crystal & system & method & remark & length of the shortest C–N bond at the defect center [Å] \\
\hline
β-silicon nitride & nearest-neighbor V_Si–C_Si pair, q = -4, point group C1 & HSE06 at r2SCAN's lattice & the structure may be metastable in r2SCAN; further local modes may be missing & 1.246 \\